crystal	space group	method	result	lab value
Sc3Ir4Al	Pmmm	r2SCAN meta-GGA	phonon-limited resistivity at room temperature along the most conductive direction (r2SCAN) 2.92 micro-ohm cm	-
GeO₂	P3̄1m	r2SCAN+U	elastic shear modulus 152 GPa; Young modulus 381 GPa	GeO2 (amorphous): Young's modulus 43 GPa; GeO2 (tetragonal, P42/mnm): shear modulus 150 GPa (isotropic average)